r2SCAN meta-GGA gives trigonal calcium magnesium iodide (Ca2MgI6) [P-31m, trigonal] a bulk modulus of 26 GPa. r2SCAN+rVV10 gives orthorhombic rubidium iron sulfide (RbFe2S3) [Cmcm, orthorhombic] a bulk modulus of 24 GPa. r2SCAN meta-GGA gives KTl3Co8S8 [P4/mmm] a bulk modulus of 53 GPa. r2SCAN+rVV10 predicts that marcasite-type OsP2 [Pnnm] has a bulk modulus of 228 GPa. r2SCAN meta-GGA gives monoclinic BeCN2 [Cc, monoclinic] a bulk modulus of 213 GPa. r2SCAN+U gives monoclinic lithium iron oxide (Li3Fe2O5) [Cm, monoclinic] a bulk modulus of 124 GPa. r2SCAN meta-GGA predicts that Sc3TiO2N2 [R-3m] has a bulk modulus of 211 GPa. r2SCAN meta-GGA gives SrIrO4 [P21/c] a bulk modulus of 54 GPa.